First-principles data

monoclinic Ti11Ta7Sn9C12 (titanium tantalum tin carbide) (Cm), (001) surface | r2SCAN | surface energy 0.49 J/m²
Ra2GeO4 (Pbam) | HSE06 | calculated band gap 4.87 eV
rhombohedral AlV2O4 (aluminum vanadium oxide) (R-3m) | r2SCAN | shear modulus 94 GPa | Young's modulus 245 GPa
orthorhombic CaPb2O2Br2 (Pnma) | r2SCAN+rVV10 | shear modulus 7 GPa | Young's modulus 18 GPa
monoclinic Zn3W2TeO12 (P2/c), neutral O vacancy | HSE06 | change of the net moment by a vacancy 0.00 μB
tetragonal CsNb8Si2Te8 (P4/m) | r2SCAN+rVV10 | volume 27.1 Å³ per atom
orthorhombic Sc4GeS2 (Cmcm), (011) surface | r2SCAN | work function 2.78 eV
TiTaC (P21/m) | r2SCAN | volume 13.5 Å³ per atom
trigonal TaPt27Au17B6 (tantalum platinum gold boride) (P3m1) | LDA | shear modulus 52 GPa | Young's modulus 145 GPa
rhombohedral ScIrH6 (scandium iridium hydride) (R-3m) | r2SCAN | formation energy -0.34 eV per atom
tetragonal B2AsP (P-4m2) | r2SCAN | magnetic moment 0.00 μB per atom
tetragonal Be5Al6Ge5As16 (P-4) | DD-RSH-CAM with spin-orbit coupling | calculated excess of the least direct gap over the band gap by DD-RSH-CAM 0.00 eV
orthorhombic MgSnO3 (magnesium tin oxide) (Pnma) | HSE06 | formation energy -2.06 eV per atom
tetragonal SmCu2Si2 (samarium copper silicide) (I4/mmm) | r2SCAN | bulk modulus 123 GPa
tetragonal Cd2ZnBeTe4 (cadmium zinc beryllium telluride) (I-4), H interstitial defect | r2SCAN (remark: may include the filling of a band) | binding energy of one added H atom -1.87 eV
monoclinic CuAlSi2O6 (C2/c) | r2SCAN | calculated least direct gap 2.00 eV
orthorhombic BeSiAs2 (Pna2_1), H interstitial defect | the study of a defect in HSE06 (with r2SCAN+rVV10's lattice and size correction) | defect's donor level by HSE06, below the conduction-band bottom 0.93 eV | defect's acceptor level by HSE06, above the valence-band top 0.60 eV | defect's deepest level by HSE06, from the nearer band edge 0.60 eV | formation energy of interstitial H⁺ at the valence-band top, from H2 gas, by HSE06 1.51 eV
Sn3GeO8 (Immm) | HSE06 | calculated band gap 2.84 eV
monoclinic ordered GeSe1.5S0.5 (C2), (110) surface | r2SCAN+rVV10 (remark: from the mean of two faces 0.3 eV apart) | semilocal ionisation energy 6.25 eV | semilocal electron affinity 4.35 eV
Mn5As3 (Imm2) | r2SCAN (remark: the magnetic order is undecided) | largest atomic moment 3.97 μB | magnetisation 0.33 T | size of the spin polarisation at Fermi level 27 % | lead of parallel spins over the best other order -291 meV per magnetic atom
orthorhombic Cs2K2PdTe2Cl2 (Cmmm) | r2SCAN+rVV10 | formation energy -1.54 eV per atom
CaRuSi (P4/nmm) | r2SCAN | shear modulus 48 GPa | Young's modulus 118 GPa
PmI3 (P63/mmc) | r2SCAN+D4 (remark: 4f levels left out) | calculated band gap 2.14 eV
cubic Ni6GaO8 (nickel gallium oxide) (Fm-3m) | r2SCAN (remark: the magnetic order is undecided) | largest atomic moment 0.16 μB | magnetisation 0.07 T | size of the spin polarisation at Fermi level 99 % | lead of parallel spins over the best other order 4 meV per magnetic atom